Computed values

With HSE06 ΔSCF on r²SCAN+rVV10 geometries, we obtain for a C atom (in C2H3O2; bonded to 3 H and C) of reacted acetic acid (split into C2H3O2 (on Hf) and H (on O)) on hydroxyl-covered monoclinic HfO2(-111) with OH densities of 2.3 nm⁻² (terminal) and 2.3 nm⁻² (bridging) (coverage 0.76 per nm²) (remark: its lab check passed, but had no case like this; other products may be lower) a C 1s BE (vs. E_vac of the adsorbate-free surface, one-point calibration to experiment) of 290.78 eV. With RPBE ΔSCF on r²SCAN+rVV10 geometries, we obtain for a C atom (bonded to 3 H and N; one of 6 alike) of intact adsorbed HfCp(NMe2)3 on clean Cu(111) (coverage 0.67 per nm²) (remark: its lab check passed, but had no case like this) a binding energy of the C 1s photoemission line (zero at the Fermi level, calibrated using one measured line) of 285.59 eV. Calculations on a C atom (bonded to 2 C and 2 Co) of gaseous dicobalt hexacarbonyl tert-butylacetylene (CCTBA) (isolated molecule) with RPBE ΔSCF on r²SCAN+rVV10 geometries yield an EB(C 1s) (E_vac = 0, calibrated to one experimental line) of 290.23 eV and a ΔBE(C 1s) vs. gas-phase CH4 (reference C bonded to 4 H) of -0.61 eV. With r²SCAN ΔSCF on r²SCAN+rVV10 geometries, we obtain for a C atom (in C13H17HfO4; bonded to H, 2 C and Hf; C-C 1.41 to 1.42 Å, C-Hf 2.53 Å; one of 4 alike) of the adsorbed product of the step O-Hf(MeCp)2(OMe)* + O3 → O-Hf(MeCp)(OMe)(MeCpO3)* (earlier: Hf(MeCp)2Me(OMe) binds at O-H and loses Me as CH4) on α-cristobalite SiO2(101) with 4.9 single silanols per nm² (coverage 0.61 per nm²) (remark: its lab check passed, but had no case like this; the product may have lower forms) a C 1s BE (vs. E_vac of the adsorbate-free surface, one-point calibration to experiment) of 290.29 eV. With PBEsol ΔSCF on r²SCAN+rVV10 geometries, we obtain for a C atom (bonded to 3 H and N; one of 4 alike) of gaseous tetrakis(ethylmethylamido)tin (Sn(NEtMe)4) (isolated molecule) an EB(C 1s) (E_vac = 0, calibrated to one experimental line) of 290.82 eV and a ΔBE(C 1s) vs. gas-phase CH4 (reference C bonded to 4 H) of -0.02 eV. Calculations on a C atom (bonded to 3 H and C; one of 2 alike) of gaseous isopropylamine (iPrNH2) (isolated molecule) with RPBE ΔSCF on r²SCAN+rVV10 geometries yield an EB(C 1s) (E_vac = 0, calibrated to one experimental line) of 290.42 eV and a ΔBE(C 1s) vs. gas-phase CH4 (reference C bonded to 4 H) of -0.42 eV. Calculations on a C atom (bonded to 3 H and N; one of 8 alike) of intact adsorbed Hf(NMe2)4 on adsorbate-free (111) surface of CoSi2 with Si/Co/Si as its top three atomic layers (coverage 0.91 per nm²) with r²SCAN ΔSCF on r²SCAN+rVV10 geometries (remark: its lab check passed, but had no case like this) yield a binding energy of the C 1s photoemission line (zero at the Fermi level, calibrated using one measured line) of 285.42 eV. With RPBE ΔSCF on r²SCAN+rVV10 geometries, we obtain for a C atom (in C14H17Ru; bonded to H, 2 C and Ru, and to Ru of the surface) of the adsorbed product of the step Ru(EtCp)2 → C14H17Ru* + H* (Ru(EtCp)2 dissociates at a C-H bond of an ethyl's CH3) on Ru(0001) surface with a 1/4 ML p(2×2) oxygen adlayer in hcp hollow sites (coverage 0.99 per nm²) (remark: its lab check passed, but had no case like this; the product may have lower forms) a binding energy of the C 1s photoemission line (zero at the Fermi level, calibrated using one measured line) of 284.47 eV. Calculations on a C atom (bonded to 3 F and C) of intact adsorbed CF3COOH on bare TiN(100) (coverage 0.86 per nm²) with PBEsol ΔSCF on r²SCAN+rVV10 geometries (remark: its lab check passed, but had no case like this; at best metastable, as a reacted form is lower) yield a binding energy of the C 1s photoemission line (zero at the Fermi level, calibrated using one measured line) of 292.38 eV. Calculations on a C atom (bonded to H and 2 C, and to Mo of the surface) of intact adsorbed (benzene)(1,3-cyclohexadiene)ruthenium on Mo(110)-(2×1)-O (θ = 1/2, 3-fold hollow sites) (coverage 0.89 per nm²) with RPBE ΔSCF on r²SCAN+rVV10 geometries (remark: its lab check passed, but had no case like this; partly dissociated, with a bond stretched by over 18%; at best metastable, as a reacted form is lower) yield a binding energy of the C 1s photoemission line (zero at the Fermi level, calibrated using one measured line) of 283.95 eV. Calculations on a C atom (bonded to 3 H and C) of intact adsorbed EtSH on clean Co(0001) (coverage 1.19 per nm²) with RPBE ΔSCF on r²SCAN+rVV10 geometries (remark: its lab check passed, but had no case like this; at best metastable, as a reacted form is lower; the hole is probably overscreened in this small cell) yield a binding energy of the C 1s photoemission line (zero at the Fermi level, calibrated using one measured line) of 285.34 eV. With HSE06 ΔSCF on r²SCAN+rVV10 geometries, we obtain for a C atom (bonded to 3 H and N) of gaseous N-methylmethanimine (MeNCH2) (isolated molecule) an EB(C 1s) (E_vac = 0, calibrated to one experimental line) of 291.61 eV and a ΔBE(C 1s) vs. gas-phase CH4 (reference C bonded to 4 H) of 0.77 eV. With r²SCAN ΔSCF on r²SCAN+rVV10 geometries, we obtain for a C atom (bonded to 3 H and Al) of intact adsorbed AlMe3 on bare, unpassivated (110) RuAl (coverage 1.00 per nm²) (remark: its lab check passed, but had no case like this) a binding energy of the C 1s photoemission line (zero at the Fermi level, calibrated using one measured line) of 283.16 eV. Calculations on a C atom (in CO; bonded to O, and to 4 W of the surface) of reacted CO2 (split into CO (on W) and O (on W)) on bare W(110) (coverage 0.88 per nm²) with r²SCAN ΔSCF on r²SCAN+rVV10 geometries (remark: its lab check passed, but had no case like this; other products may be lower) yield a binding energy of the C 1s photoemission line (zero at the Fermi level, calibrated using one measured line) of 284.70 eV. Calculations on a C atom (in C4H12HfN2; bonded to 3 H and N; C-N 1.46 Å) of the adsorbed product of the step Hf(NMe2)3* → Hf(NMe2)2* + NMe2* (earlier: Hf(NMe2)4 dissociates at its bond to NMe2) on ZnO(10-10) (wurtzite, clean surface) (coverage 0.75 per nm²) with PBEsol ΔSCF on r²SCAN+rVV10 geometries (remark: its lab check passed, but had no case like this; the product may have lower forms) yield a C 1s BE (vs. E_vac of the adsorbate-free surface, one-point calibration to experiment) of 291.04 eV. Calculations on a C atom (in C6H16HfN2; bonded to 3 H and C; one of 2 alike) of the adsorbed product of the step O-H* + O-Hf(NEtMe)3* → (O)2Hf(NEtMe)2* + HNEtMe (earlier: Hf(NEtMe)4 binds at O-H and loses NEtMe as HNEtMe) on surface-hydroxylated (0001) α-Al2O3 (areal density of bridging OH = 15.3 nm⁻²) (coverage 0.73 per nm²) with HSE06 ΔSCF on r²SCAN+rVV10 geometries (remark: its lab check passed, but had no case like this; the product may have lower forms) yield a C 1s BE (vs. E_vac of the adsorbate-free surface, one-point calibration to experiment) of 288.92 eV. With PBEsol ΔSCF on r²SCAN+rVV10 geometries, we obtain for a C atom (bonded to 3 H and O; one of 4 alike) of gaseous tetramethoxotin (Sn(OMe)4) (isolated molecule) an EB(C 1s) (E_vac = 0, calibrated to one experimental line) of 292.02 eV and a ΔBE(C 1s) vs. gas-phase CH4 (reference C bonded to 4 H) of 1.18 eV. With HSE06 ΔSCF on r²SCAN+rVV10 geometries, we obtain for a C atom (bonded to 3 H and N; the higher in binding energy of 2 such) of gaseous N,N'-dimethylacetamidine (HMe-amd) (isolated molecule) an EB(C 1s) (E_vac = 0, calibrated to one experimental line) of 291.44 eV and a ΔBE(C 1s) vs. gas-phase CH4 (reference C bonded to 4 H) of 0.60 eV. With r²SCAN ΔSCF on r²SCAN+rVV10 geometries, we obtain for a C atom (bonded to 3 H and C; C-C 1.52 Å) of gaseous N,N'-di-tert-butylacetamidine (HtBu-amd) (isolated molecule) an EB(C 1s) (E_vac = 0, calibrated to one experimental line) of 290.59 eV, a ΔBE(C 1s) vs. gas-phase CH4 (reference C bonded to 4 H) of -0.25 eV, a ΔBE_initial(C 1s) vs. C bonded to 4 H in CH4(g) of 0.64 eV and a core-hole screening part of the C 1s CLS relative to C coordinated to 4 H in an isolated CH4 molecule of -0.89 eV. With r²SCAN ΔSCF on r²SCAN+rVV10 geometries, we obtain for a C atom (bonded to 2 H, N and C; one of 2 alike) of gaseous bis(1-dimethylamino-2-methyl-2-propoxo)nickel (Ni(dmamp)2) (isolated molecule) (remark: its lab check passed, but lacked some of these elements) an EB(C 1s) (E_vac = 0, calibrated to one experimental line) of 290.72 eV, a ΔBE(C 1s) vs. gas-phase CH4 (reference C bonded to 4 H) of -0.12 eV, a ΔBE_initial(C 1s) vs. C bonded to 4 H in CH4(g) of 1.18 eV and a core-hole screening part of the C 1s CLS relative to C coordinated to 4 H in an isolated CH4 molecule of -1.30 eV. With HSE06 ΔSCF on r²SCAN+rVV10 geometries, we obtain for a C atom (bonded to H, 2 C and Mg; C-C 1.42 Å, C-Mg 2.31 Å; one of 4 alike) of gaseous bis(ethylcyclopentadienyl)magnesium (Mg(EtCp)2) (isolated molecule) (remark: its lab check passed, but lacked some of these elements) an EB(C 1s) (E_vac = 0, calibrated to one experimental line) of 289.76 eV and a ΔBE(C 1s) vs. gas-phase CH4 (reference C bonded to 4 H) of -1.08 eV. With PBEsol ΔSCF on r²SCAN+rVV10 geometries, we obtain for a C atom (in C2H6In; bonded to 3 H and In; one of 2 alike) of reacted InMe3 (split into C2H6ClIn (with Cl from the slab, with no bond to the surface) and CH3 (on Si)) on Si(100)-(2×1), with one Cl on each dimer atom (coverage 0.85 per nm²) (remark: its lab check passed, but had no case like this; other products may be lower) a C 1s BE (vs. E_vac of the adsorbate-free surface, one-point calibration to experiment) of 289.20 eV. Calculations on a C atom (in C5HF6O2; bonded to H and 2 C) of reacted hexafluoroacetylacetone (enol) (split into C5HF6O2 (on Zr) and H (on O)) on OH-terminated m-ZrO2(-111) (4.5 bridging OH nm⁻²) (coverage 0.75 per nm²) with PBEsol ΔSCF on r²SCAN+rVV10 geometries (remark: its lab check passed, but had no case like this; other products may be lower) yield a C 1s BE (vs. E_vac of the adsorbate-free surface, one-point calibration to experiment) of 290.10 eV. With RPBE ΔSCF on r²SCAN+rVV10 geometries, we obtain for a C atom (bonded to 2 H, C and Al; one of 2 alike) of intact adsorbed AlEt3 on pristine (001) facet of C54-type TiSi2 (coverage 0.64 per nm²) (remark: its lab check passed, but had no case like this; the thin slab distorts; the surface is metastable, as it has a lower form) a binding energy of the C 1s photoemission line (zero at the Fermi level, calibrated using one measured line) of 283.71 eV.